Formula; Space group; System; Functional; Electron work function [eV]
Co₂Rh; #62; (010) facet; r2SCAN; 4.85
Ru₃B; #167; (101̄4) facet; r2SCAN; 4.81
ThMnSi₂; #63; (061) facet; r2SCAN; 3.67
Ni2Pd3; P4/mmm; (105) surface; r2SCAN; 4.91
Ni₂BeSi; #4; (100) facet, no spin; r2SCAN; 4.65
Y₆Fe₂Ga; #71; (100) facet; r2SCAN; 2.91
Ti₃Sb₂S₈; #166; (0001) facet; r²SCAN+rVV10; 3.75
MnFeB; P63mc; (11-20) surface, no spin; PBEsol; 4.43
Mn₂Rh₄SnGe; #123; (111) facet; r2SCAN; 4.20
Mn₂CuGa; #123; (110) facet; r2SCAN; 4.05
FeTe₂; #205; (210) facet; r²SCAN+rVV10; 5.02
Mo₂CrB₂; #127; (201) facet, no spin; PBEsol; 4.87
HoRuB₂; #62; (101) facet; r2SCAN; 2.54
RuCuZn₂; #225; (111) facet; r2SCAN; 4.58
Cr₃TeSe₂; #194; (101̄2) facet; r²SCAN+rVV10; 4.59
IrTeO₆; #148; (011̄2) facet; r2SCAN; 7.21